First-principles data

pristine palladium (100) surface, recoil ejection of Pd from the surface, kick along the outward normal to the Pd atom, which has 8 Pd-Pd bonds to the surface and is outermost, 1.21 nm² cell at 0 K, one trajectory after a recoil of 5.426 eV by r2SCAN molecular dynamics -> local magnetic moment in the atomic spheres of the Pd at 172.54 fs 0.16 Bohr magnetons, local magnetic moment in the atomic spheres of the Pd at 220.54 fs 0.14 Bohr magnetons
elementary step CF3C(O)CC(CF)O* → CC(O)CC(CF3)O* + F* on the Al/Cu-terminated θ-CuAl2(101) surface by RPBE//rev-vdW-DF2 -> activation energy (Ea) relative to the adsorbed reactant state 0.20 eV
N-covered Al(100) at a coverage of 9.4 N atoms/nm², starting from the clean surface, 1.27 nm² cell by r2SCAN+rVV10 (remark: a rebuilt layer, which a real surface needn't reach; this method missed its lab check on level shifts) -> work function Φ 3.76 eV, ΔWF vs. unmodified surface -0.66 eV
bare Ge(100) p(2×2) surface with tilted dimers, C atom (bonded to H, 2 C and Ru; C-C 1.44 to 1.49 Å, C-Ru 2.22 Å; one of 2 alike) of intact adsorbed Ru(EtCp)2, coverage 0.78 per nm² by r2SCAN ΔSCF on r2SCAN+rVV10 geometries (remark: not checked against measurements; partly dissociated, with a bond stretched by over 18%) -> core-level C 1s binding-energy shift (relative to C bonded to H, 2 C and Ru in gaseous Ru(EtCp)2, the higher in binding energy of 2 such) -0.89 eV, initial-state part of the C 1s shift (relative to C bonded to H, 2 C and Ru in gaseous Ru(EtCp)2, the higher in binding energy of 2 such) 1.15 eV, final-state (screening) part of the C 1s shift (relative to C bonded to H, 2 C and Ru in gaseous Ru(EtCp)2, the higher in binding energy of 2 such) -2.04 eV
FE PbZr0.5Ti0.5O3 (tetragonal, P4mm, (001) orientation) between the Rh-terminated faces of two RhAl(001) electrodes shorted together, 16 cation planes thick, ending in (Zr,Ti)O2 below and PbO above, ordered alloy, CsCl-type RhAl strained to fit the film, abrupt single-domain model by PBEsol on r2SCAN+rVV10 geometries (remark: not checked against measurements; the electrode is strained by up to 5.2%) -> Eup − E_down per unit area -0.26 J/m²
Sb_n (n = 3) on O-precovered Ru(0001) (¼ ML O in hcp hollows, 2×2 periodicity), unreacted with the surface by RPBE (remark: the same calculation in r2SCAN+rVV10 missed its lab check) -> E(heaped or upright) − E(flat-lying) 2.11 eV
hydroxylated α-Al2O3(1-102) surface, 4.1 terminal OH groups and 4.1 bridging OH groups per nm², ordered monolayer of the silanetriol C8H20O3Si (O-H* + R-Si(OH)3 → O-Si(OH)2R* + H2O, R = octyl), 4.11 molecules per nm², 1 per cell by optB88-vdW on rev-vdW-DF2 geometries (remark: this kind of calculation missed its lab check; such changes were mostly too negative; the silanes aren't cross-linked; protons moved, so the layer isn't quite the equation's product) -> surface-dipole contribution to the work function change on coating (vacuum-level step, no band bending) 0.91 eV
non-polar orthorhombic HfO2 (space group Pbcn) doped with 6.25 cat.% Pr and charge-balanced by oxygen vacancies on 1.56% of oxygen sites, stress-free, one quasi-random Hf30Pr2O63 cell by r2SCAN+rVV10 -> Bader charge of Pr (average) 2.23 e, Bader charge of Hf (average) 2.73 e, Bader charge of O (average) -1.37 e